According to r2SCAN meta-GGA, CaMo<sub>2</sub>O<sub>5</sub> (space group P2<sub>1</sub>/m, monoclinic) has a V/N of 13 Å³ per atom.
According to PET-OMat-S (machine-learned potential), MnZnSi (space group I4/mmm, tetragonal) has a V/N of 14 Å³ per atom.
At the r2SCAN meta-GGA level, Sr2NiAl (space group R3m) shows a V/N of 33 Å³ per atom.
At the r2SCAN meta-GGA level, Zr<sub>6</sub>CoSe<sub>2</sub> (space group P-62m, hexagonal) shows a V/N of 19 Å³ per atom.
At the HSE06+D3(BJ) level, Te4Bi3AsSe2 (space group Cm) shows a V/N of 29 Å³ per atom.
At the MACE-MPA-0 (machine-learned potential) level, MgGa<sub>2</sub>Si<sub>2</sub> (space group I4/mmm, tetragonal) shows a V/N of 19 Å³ per atom.
According to SevenNet-l3i5 (machine-learned potential), MnAg<sub>2</sub> (space group P4/nmm, tetragonal) (remark: not the ground state) has a V/N of 17 Å³ per atom.
According to SevenNet-l3i5 (machine-learned potential), NbWTa$_2$P$_4$ (space group P-6m2) has a V/N of 16 Å³ per atom.
According to N12-SX, SrCaAuP (space group F-43m, cubic) has a V/N of 25 Å³ per atom.
At the r2SCAN meta-GGA level, BaLuO6I (space group P312) (+2% biaxial strain in the (0001) plane) shows a V/N of 17 Å³ per atom.
At the HISS level, TiMo2NbC4 (space group Pmm2) shows a V/N of 10 Å³ per atom.
According to HSE06 hybrid DFT, YSbO<sub>3</sub> (space group R3m, rhombohedral) has a V/N of 18 Å³ per atom.